Simulation summary

crystal  space group  system  method  remark  result
amorphous In-Ga-Zn oxide (In:Ga:Zn = 3:1:2)  -  O atom (bonded to 2 In and 2 Zn; 3.14 Å from the defect) at an O vacancy holding one H (charge +1; as H on metal; the missing O was bonded to 1 In, 1 Ga and 2 Zn; nearest metals Zn at 2.0 Å, Zn at 2.0 Å, In at 2.5 Å, Ga at 2.9 Å and Ga at 3.2 Å)  LAK on r2SCAN geometries  such values missed their lab check; a learned potential made the glass  ¹⁷O quadrupolar coupling constant C_Q -1.77 MHz
amorphous SiO2 with 4.1 OH per nm²  -  reaction O-H* + Ru(EtCp)2 → O-Ru(EtCp)* + EtCpH (Ru(EtCp)2 = bis(ethylcyclopentadienyl)ruthenium) at a full inhibitor layer of benzotriazole (bound by benzotriazole + OH* → C6H4N3* + H2O; 2.1 per nm²), less one molecule per cell,, 1.45 nm² cell, gas at 10 Pa  transition-state theory on rev-vdW-DF2//r2SCAN+rVV10  not checked against measurements; one patch of a glass that a learned potential made; the product can fall back, so it assumes a further step that takes 1 s; the reference layer relaxed to a lower form; the slab has a lower form; with estimated vibrations  log10(r_net / s⁻¹) per site at 150 °C, competing reactions neglected -16.0; log10(r_net / s⁻¹) per site at 250 °C, competing reactions neglected -13.2; log10(r_net / s⁻¹) per site at 350 °C, competing reactions neglected -10.8
elemental silicon-I  -  B–Mn complex (B_Si–Mn_i), in its lowest form at each charge  DD-r2SCAN  -  (0/+) thermodynamic transition level above the valence band edge 0.65 eV; pressure coefficient of the energy separation from the VBM up to the (+1/0) level -22 meV/GPa; d[E_C − ε(+1/0)]/dP 5 meV/GPa
rutile tin(IV) oxide  P42/mnm, tetragonal  In replacing Sn  r2SCAN with HSE06 band edges + a polaron self-interaction correction  such peaks were too low in GaN; this method missed its lab check on levels  luminescence band maximum for radiative capture of an electron by the defect with charge 0 0.98 eV
In-Ga-Zn oxide (amorphous, 1:3:6 metal atomic ratio)  -  O atom (bonded to 1 Ga and 3 Zn; 3.39 Å from the defect) at interstitial H (charge +1; as a hydroxyl; nearest metals Zn at 2.2 Å, Zn at 2.4 Å, Zn at 2.4 Å, Ga at 2.6 Å and Zn at 2.8 Å)  LAK on r2SCAN geometries  such values missed their lab check; a learned potential made the glass; includes a lasting rearrangement of the glass  ¹⁷O quadrupolar coupling constant C_Q -2.80 MHz
gas-phase dissociation Ru(CO)(PMe3) → Ru(CO) + PMe3  -  -  ωB97M-V//ωB97X-D3(BJ)  not checked against measurements; a ground state's spin is unsure  dissociation energy at 0 K 1.57 eV
the gas-phase dissociative electron attachment e⁻ + SnMe2(OMe) → SnMe(OMe) + CH3⁻  -  -  r2SCAN-D4//ωB97X-D3(BJ)  not checked against measurements  thermodynamic energy threshold E_thr at 0 K 1.32 eV
bare Au(111)  -  ordered monolayer of the alkyne C10H18 (R-C≡CH → RCC* + ½ H2, R = octyl), 4.58 molecules per nm², 1 per cell  rev-vdW-DF2  this kind of calculation missed its lab check; such tilts were far too large; without the herringbone reconstruction  tail-group tilt (from surface normal) 40 °